Calculated properties

## Co2RhNi3Cd6 (Immm, orthorhombic), on the lattice of Co2RhNi3Zn6
HSEsol results
density of states within about 0.4 eV of the Fermi level: 0.313 states/eV per atom

## Sc9Hf2Zr (Immm)
HSE06 hybrid DFT results
energy of formation: 0.10 eV/atom

## Zr4PdZn (P4/mmm, tetragonal)
BLYP results
remark: doubtful: it includes the strain energy of another functional's geometry
energy of formation: -0.38 eV/atom

## BaAu2SiTe3Se (Cm, monoclinic)
DFT (PBEsol) results
remark: doubtful
hole mass (harmonic mean over directions): 0.463 m_e